Calculated properties

Calculations on P42/nmc-phase ZrO2 (tetragonal) (lattice-matched to the polar phase's (001) plane under 0% biaxial strain, in its own preferred orientation by energy) with LDA (remark: not checked against measurements) yield an orientationally averaged ε_∞ of 5.55.
With r2SCAN, we obtain for the 13 non-hydroxyl O atoms (those within 4 Å of the defect) at interstitial H (charge +1; as a hydroxyl; nearest metals Zn at 2.5 Å, In at 2.5 Å, Ga at 2.5 Å, Zn at 2.6 Å and In at 2.7 Å) in In-Ga-Zn oxide (amorphous, 1:3:2 metal atomic ratio) (remark: not checked against measurements; a learned potential made the glass; without the cell's charged background, about 0.2 eV higher per unit of positive charge) a mean O 1s ΔBE (initial state, same atoms, defective minus defect-free) of -0.02 eV.
Calculations on Ga2Se3 (monolayer, structure type α-In2Se3) (at +1% biaxial strain, in a form with sixfold metals and the middle anion moved along a lattice vector, on the polar form's lattice) with PBEsol (remark: not checked against measurements) yield an energy relative to the polar phase of 66.97 meV per 5-atom cell.
With rev-vdW-DF2, we obtain for (CH3)2NNH2* → CH3N(CH2)NH2* + H* on Ir(111) precovered with 11.6 F/nm² (lateral cell area: 1.03 nm²) (remark: this method missed its lab check on clean surfaces' barriers) a forward barrier E_a,fwd, referenced to the adsorbed reactant of 0.36 eV and a ΔE_a,app (covered − clean), with gas-phase reference states of -2.46 eV.
With r2SCAN + one-dimensional multiphonon theory with HSE06 coupling, we obtain for Mn_Ga in beta-gallium oxide (C2/m) (on Ga bonded to 6 O at 2.00 Å on average, magnetization 3 μB per cell at charge +1 and 4 μB per cell at charge 0) (remark: the host also self-traps holes; such values missed their lab check badly, and real capture can be far faster) a direct multiphonon-emission cross section for valence-band hole capture at 300 K, q = 0 of 8.9e-17 cm².
With r2SCAN+rVV10, we obtain for a slab model of the monoclinic Hf0.5Zr0.5O2 (100) surface (P21/c, free-standing, 6 cation layers) (alternating Hf/Zr planes, under -1.5% in-plane biaxial strain, no adsorbates) (remark: not checked against measurements) a mean surface M–(μ_2-O) bond distance of 1.97 Å, an average Bader charge on surface O atoms bonded to 2 cations of -1.22 e, a mean surface M–(μ_4-O) bond distance of 2.22 Å and an average Bader charge on surface O atoms bonded to 4 cations of -1.38 e.
Calculations on the reaction MoF6 → MoF5* + F* at a full inhibitor layer of 3-hexyne (bound by hexyne → C6H9* + ½ H2; 3.4 per nm²) on bare W(110) slab (1.48 nm² supercell, gas pressure 10 Pa) with transition-state theory on r2SCAN+rVV10 (remark: not checked against measurements; each molecule is taken to wait as the bound ion; from a constrained structure, not a true saddle; its electronic state is in doubt; the adsorbed precursor is ionized, so this holds only at about one per cell; with estimated vibrations) yield an Arrhenius activation energy for reaction from the adsorbed state (400 °C) of 0.37 eV, a log10 A (s⁻¹), reaction from the adsorbed state, 400 °C of 12.0, a log10[k(400 °C)/s⁻¹] for the adsorbed precursor state reacting of 9.2 and a log10(forward TOF / s⁻¹) at 400 °C, without the back reaction of 4.1.
With ωB97M-V//ωB97X-D3(BJ), we obtain for the gas-phase dissociation Al(EtCp)⁺ → Al⁺ + EtCp (remark: not checked against measurements) an energy of dissociation at 0 K of 2.18 eV.